DFT results

formula & case & functional & remark & distance from the attacked C to the double bond's other C [Å] & distance between the attacked C and the Br of the molecule [Å] & interatomic distance between the reacting molecule's Br and the migrating H [Å] & distance from the double bond's other C to the transferred H [Å] \\
\hline
a-C:H network whose H atomic fraction is 36% (represented by C96H54) & reaction C=C + HBr → C(Br)-CH of one molecule with one C=C bond, at one 1.34 Å bond picked as typical, with the attacked C bonded to 1 H and 2 C, and the double bond's other C to 3 C at angles of 113° and 127° to the bond, with the molecule beside it, before it reacts & r2SCAN+rVV10 & the glass is a bond-switching model & 1.34 & 4.09 & 1.45 & 2.68 \\